Simulation summary

cubic Cr3Ru (Pm-3n) (in the unit cell of Cr3Co) was studied in r²SCAN, where its computed band gap equals 0.00 eV. In experiments on unstrained Cr3Ru (Cr3Si type, Pm-3n), the band gap is 0 eV (a metal, no gap).
Within r²SCAN, rhombohedral Mn2PdNiSb2 (R3m) (under biaxial strain of +1% in the (0001) plane) is found to have a computed band gap of 0.00 eV.
Within rMS-RPBEl, orthorhombic Au4Sn2BiSb (Fmmm) is found to have a computed band gap of 0.00 eV.
trigonal BaSrLi2P2 (P-3m1) was studied in HSE, where its computed band gap equals 1.71 eV.
monoclinic C3H9ClSi (P21/m) was studied in HSE06+D3, where its computed band gap equals 7.24 eV.
WRh2Al (P4/mmm) (+2% biaxial strain in the (100) plane, other dimensions held) was studied in r²SCAN, where its computed band gap equals 0.00 eV.
W2Mo2S2Te5Se (Cm) (+1.5% biaxial strain in the (001) plane) was studied in HSE06+D3, where its computed band gap equals 1.14 eV.
monoclinic KAuCdTe2 (P2/c) was studied in AM05, where its computed band gap equals 1.64 eV.
Within HSE, tetragonal ThMn2Si2 (I4/mmm) (moments aligned ↑↑↓) is found to have a computed band gap of 0.00 eV.
Within GGA-PBEsol, rhombohedral PbSi6C3Ge4 (R3m) is found to have a computed band gap of 0.00 eV.
Within SCAN, trigonal TiCuB (P-3m1) (under biaxial strain of +3% in the (0001) plane) is found to have a computed band gap of 0.00 eV.
trigonal discandium carbide (P-3m1) (under biaxial strain of -1.5% in the (0001) plane) was studied in r2SCAN+rVV10, where its computed band gap equals 0.00 eV.